Simulation summary

stack of MoSe2, MoSe2 and WSe2 (bottom to top) in AbA BcB AbA stacking, bottom-up stacking notation, uppercase anions, strained into a commensurate 1×1 cell / r2SCAN+rVV10 (remark: not checked against measurements) / 2D electron density gained by layer 2 from layer 1 beneath it: 1.42 ×10¹² cm⁻² / 2D electron density gained by layer 3 from layer 2 beneath it: -2.46 ×10¹² cm⁻²
MoS2/WS2/MoS2 trilayer with AbA CaC AbA stacking, bottom-up stacking notation, uppercase anions, strained into a commensurate 1×1 cell / r2SCAN+rVV10 (remark: not checked against measurements) / 2D electron density gained by layer 2 from layer 1 beneath it: -2.74 ×10¹² cm⁻² / 2D electron density gained by layer 3 from layer 2 beneath it: 2.74 ×10¹² cm⁻²